Simulation summary

| Crystal | System | Functional | Remark | Reorganization energy in charge state +1, from the optimized geometry of charge state 0 [eV] | Huang–Rhys factor on the q = +1 potential energy surface, starting from the q = 0 structure | ħΩ (charge +1, +1/0 configuration coordinate) [meV] | Reorganization energy in charge state 0, from the optimized geometry of charge state +1 [eV] | Huang–Rhys factor on the q = 0 potential energy surface, starting from the q = +1 structure | ħΩ (charge 0, +1/0 configuration coordinate) [meV] |
|---|---|---|---|---|---|---|---|---|---|
| 4H-silicon carbide | B-on-C substitution paired with a Mg-on-Si substitution, hexagonal (h) Si site and quasicubic (k) C site, spin moment 2 μB (q = +1) and 1 μB (q = 0), metastable at q = +1 | r²SCAN | one charge is never the lowest (negative U); such values missed their lab check | 0.19 | 2.7 | 51 | 0.22 | 3.0 | 60 |